DFT results

When Gd2CF2 (P-3m1) is calculated with r²SCAN, the shear modulus is 67.6 GPa, the Young's modulus is 170 GPa, the Poisson ratio is 0.26, the density is 7.84 g/cm³, the hydrostatic bulk modulus is 119 GPa and the universal anisotropy index is 0.13.
When AlGaSrTe4 (P4/nbm, #125) is calculated with r²SCAN+rVV10, the shear modulus is 17.7 GPa, the Young's modulus is 44.0 GPa, the Poisson ratio is 0.24, the density is 5.04 g/cm³, the hydrostatic bulk modulus is 28.2 GPa and the universal anisotropy index is 0.45.
When CaRhTa (P4/nmm, #129) is calculated with r²SCAN, the shear modulus is 35.2 GPa, the Young's modulus is 91.8 GPa, the Poisson ratio is 0.30, the density is 7.70 g/cm³, the hydrostatic bulk modulus is 70.4 GPa and the universal anisotropy index is 0.61.
When AsBaGeIr2 (I4mm, #107) is calculated with r²SCAN, the shear modulus is 47.2 GPa, the Young's modulus is 120 GPa, the Poisson ratio is 0.27, the density is 10.2 g/cm³, the hydrostatic bulk modulus is 82.9 GPa and the universal anisotropy index is 1.1.
When V4Mo3Mn (P4/mmm) is calculated with r²SCAN, the shear modulus is 77.7 GPa, the Young's modulus is 203 GPa, the Poisson ratio is 0.31, the density is 8.05 g/cm³, the hydrostatic bulk modulus is 178 GPa and the universal anisotropy index is 0.66.
We ran r²SCAN+rVV10 on InSbTe2 (P4/mmm) and found that its shear modulus is 21.3 GPa, its Young's modulus is 56.2 GPa, its Poisson ratio is 0.32, its density is 6.72 g/cm³, its hydrostatic bulk modulus is 52.5 GPa and its universal anisotropy index is 2.8.
We ran r²SCAN on C3S6Ta6Y (C2/m, #12) and found that its shear modulus is 73.9 GPa, its Young's modulus is 184 GPa, its Poisson ratio is 0.25, its density is 8.69 g/cm³, its hydrostatic bulk modulus is 120 GPa and its universal anisotropy index is 0.27.
When Mg3Zn2Ga2 (Immm) is calculated with r²SCAN, the shear modulus is 30.0 GPa, the Young's modulus is 76.9 GPa, the Poisson ratio is 0.28, the density is 4.52 g/cm³, the hydrostatic bulk modulus is 55.2 GPa and the universal anisotropy index is 1.3.
When As2Ba5O2 (Fmmm, #69) is calculated with r²SCAN+rVV10, the shear modulus is 11.0 GPa, the Young's modulus is 30.4 GPa, the Poisson ratio is 0.38, the density is 5.02 g/cm³, the hydrostatic bulk modulus is 41.2 GPa and the universal anisotropy index is 7.7.
When GaO6SbSn (P-31c, #163) is calculated with r²SCAN, the shear modulus is 109 GPa, the Young's modulus is 278 GPa, the Poisson ratio is 0.28, the density is 6.80 g/cm³, the hydrostatic bulk modulus is 207 GPa and the universal anisotropy index is 0.21.
When BiCaFeO5 (P2_1/c, #14) is calculated with r²SCAN+U, the shear modulus is 35.9 GPa, the Young's modulus is 94.7 GPa, the Poisson ratio is 0.32, the density is 5.21 g/cm³, the hydrostatic bulk modulus is 84.6 GPa and the universal anisotropy index is 0.81.
We ran r²SCAN on Ba2LuNbO6 (Fm-3m) and found that its shear modulus is 93.8 GPa, its Young's modulus is 234 GPa, its Poisson ratio is 0.25, its density is 7.19 g/cm³, its hydrostatic bulk modulus is 154 GPa and its universal anisotropy index is 0.12.
We ran r²SCAN on Sc4RhIr2Ga (R-3m) and found that its shear modulus is 60.5 GPa, its Young's modulus is 159 GPa, its Poisson ratio is 0.32, its density is 8.96 g/cm³, its hydrostatic bulk modulus is 145 GPa and its universal anisotropy index is 0.30.
When K2In2B2P4O16(OH)2 (P-1) is calculated with r²SCAN, the shear modulus is 27.4 GPa, the Young's modulus is 71.2 GPa, the Poisson ratio is 0.30, the density is 3.42 g/cm³, the hydrostatic bulk modulus is 54.7 GPa and the universal anisotropy index is 2.6.
When ordered Ba0.5Ca0.5AuZn (P-3m1, #164) is calculated with r²SCAN, the shear modulus is 12.3 GPa, the Young's modulus is 34.1 GPa, the Poisson ratio is 0.39, the density is 7.89 g/cm³, the hydrostatic bulk modulus is 46.1 GPa and the universal anisotropy index is 0.42.
When kurnakovite (MgB3O3(OH)5·5H2O) is calculated with r²SCAN+rVV10, the shear modulus is 20.7 GPa, the Young's modulus is 53.7 GPa, the Poisson ratio is 0.30, the density is 1.94 g/cm³, the hydrostatic bulk modulus is 43.3 GPa and the universal anisotropy index is 1.2. Experimentally, it has a density of 1.86 g/cm³ (kurnakovite).